Simulation summary

## HfZrB2 (P4/mmm)
DFT (PBE) results
mass density: 8.380 g/cc
mean nearest-neighbor separation: 2.434 angstrom
unit cell dimension a: 3.444 angstrom
cell length c: 4.867 angstrom
⟨d⟩ from the B site to its 6 NNs: 2.435 angstrom

## MgSnO2 (No. 129)
DFT (PBE) results
mass density: 4.619 g/cc
mean nearest-neighbor separation: 2.072 angstrom
unit cell dimension a: 3.921 angstrom
cell length c: 8.184 angstrom

## B3 aluminum phosphide, +1.6% strain applied along the [110] axis
DFT (PBEsol) results
mass density: 2.338 g/cc
mean nearest-neighbor separation: 2.368 angstrom
smallest first-neighbour distance of aluminum: 2.368 angstrom
longest Al–X distance (X = first-shell neighbor): 2.379 angstrom
mean transverse normal strain: -0.428 %
expt.: unstrained AlP (cubic, F-43m): density 2.4 g/cm³ (300 K)

## YIn5N6 (P2/m)
DFT (PBEsol) results
mass density: 8.035 g/cc
mean nearest-neighbor separation: 2.312 angstrom
unit cell dimension a: 5.723 angstrom
cell length b: 3.335 angstrom
cell length c: 8.089 angstrom
angle between the a and c axes of the conventional cell: 90.06 degrees